DFT results

We ran r2SCAN+rVV10 on C21H30CuF6Sb in R3 and found that its K/G is 2.85, its P-wave velocity VP is 3.25 km s⁻¹, its sound velocity vT (shear mode) is 1.59 km s⁻¹, its average sound speed v_avg is 1.78 km s⁻¹, its T_Debye is 261 K and its lower limit of lattice thermal conductivity is 0.87 W/m-K. When Ta10Ga6N in P-31m is calculated with r2SCAN (remark: metallic, and in good metals electrons carry most of the heat), the K/G is 1.73, the P-wave velocity VP is 5.15 km s⁻¹, the sound velocity vT (shear mode) is 2.94 km s⁻¹, the average sound speed v_avg is 3.27 km s⁻¹, the T_Debye is 389 K and the lower limit of lattice thermal conductivity is 0.98 W/m-K.